Simulation summary

Calculations on Si3GeO8 in C2 with DFT-LDA yield a hole eff. mass (directional harmonic avg.) of 2.319 m₀.
Calculations on rhombohedral ordered Ge0.75Si0.25 in R3m (-3% biaxial strain in the (10-10) plane) with GGA-PBEsol (remark: doubtful: the gap is so narrow that the bands may be inverted) yield a hole eff. mass (directional harmonic avg.) of 0.098 m₀.
Calculations on trigonal Cd1 Mg1 S3 Zn1 in P3m1 with DFT-LDA yield a hole eff. mass (directional harmonic avg.) of 0.433 m₀.
Calculations on tetragonal H4 Li2 Pt1 in I4/mmm with r²SCAN yield a hole eff. mass (directional harmonic avg.) of 1.257 m₀.
With GGA-PBEsol, we obtain for tetragonal Ag1 La1 O6 Ti2 in P4/mmm (+3.6% biaxial strain in the (001) plane, other dimensions held) (remark: doubtful) a hole eff. mass (directional harmonic avg.) of 1.597 m₀.
With DFT-LDA, we obtain for tetragonal O2 Si1 in I4_1/amd (remark: doubtful) a hole eff. mass (directional harmonic avg.) of 2.397 m₀.
Calculations on monoclinic ordered Ge0.5Si0.5O2 in P2/c (-1% biaxial strain in the (001) plane) with r²SCAN yield a hole eff. mass (directional harmonic avg.) of 1.087 m₀.
Calculations on tetragonal Ba1 Ga1 Li1 P2 in I-4m2 (+2% uniaxial strain along [001], other dimensions held) with GGA-PBEsol yield a hole eff. mass (directional harmonic avg.) of 0.230 m₀, a strain energy of 2.351 meV/atom and a longitudinal stress in uniaxial tension (+) or compression (−) of 1.895 GPa.